* anatase (TiO$_2$), interstitial Ca ($\mathrm{Ca_{i}}$) diffusion, path: the lowest for long-range travel, charge +2: r2SCAN (remark: a rival form or path lies close; it may have changed its form; not checked against measurements) migration barrier at -2% biaxial strain in the (001) plane 1.005 eV, migration barrier at +2% biaxial strain in the (001) plane 0.855 eV